DFT results

| Compound | Space group | Case | Functional | Remark | Result | observed |
|---|---|---|---|---|---|---|
| KHg2F5 | P2_1/c, No. 14 | - | r2SCAN | - | formation enthalpy -1.98 eV/atom | - |
| AgScSe2 | P-3m1 | temperature: 300 | Boltzmann equation in PET-MAD, on a structure that the potential relaxed and DFT didn't | - | MLIP-BTE fraction of phonon thermal conductivity arising from intermode tunneling at 300 K 15.00 %; relative contribution of four-phonon processes to the scattering of heat-carrying modes at 300 K, from the Boltzmann transport equation with a machine-learned potential 24.0 %; κ-weighted median phonon MFP (MLIP, BTE, 300 K) 2.0 nm; BTE-calculated a-axis lattice thermal conductivity κL at T = 300 K using a machine learning potential (MLP) 1.33 W/m-K; MLIP-BTE κl ∥ b at 300 K 1.33 W/m-K; c-axis phonon thermal conductivity κph at T = 300 K (Boltzmann transport equation, MLFF) 0.72 W/m-K | - |
| La4In3 | R-3, No. 148 | - | PBEsol | - | volume 29.7 Å3/atom | - |
| Sc2ReRu | P4/mmm, No. 123 | - | r2SCAN | - | net magnetization 0.00 μB/atom | - |
| LiBi2 | Pnnm, No. 58 | - | r2SCAN | - | width of the photon-energy range with indefinite permittivity 0.26 eV; CIELAB chroma 5; lightness index L* 81; redness (a*) -5; CIE b* 0.0; smallest principal plasma frequency ħω_p 2.94 eV | - |
| tungsten pentoxide | Pba2, No. 32 | - | r2SCAN+U | - | largest local moment 0.34 μB; magnetization 0.00 T; E(lowest non-FM order) − E(FM) -22 meV per magnetic atom | - |
| silicon carbide | Pmn2_1, No. 31 | - | r2SCAN | - | formation enthalpy -0.26 eV/atom | SiC (3C, F-43m): formation enthalpy = -62.7 kJ/mol (298 K) |
| BaSn2F6·H2O | P-1, No. 2 | - | r2SCAN+rVV10 | - | volume 15.1 Å3/atom | - |
| MgFe2As2 | P-4m2, No. 115 | (103)-oriented surface | r2SCAN | perhaps lowered by a distortion | surface energy σ 0.68 J/m2 | - |
| Mg2NiO3 | Immm, No. 71 | - | r2SCAN+U | - | crystallographic density Dx 4.66 g/cm3; E_hull (compound itself excluded from the hull) 3 meV per atom | - |
| RbAgCdTe2 | Pnma, No. 62 | (302)-oriented surface | r2SCAN+rVV10 | perhaps lowered by a distortion | surface energy σ 0.43 J/m2 | - |
| Lu2PdC3 | P4/nmm | - | r2SCAN | - | average Pd 3d5/2 screening shift 0.53 eV | - |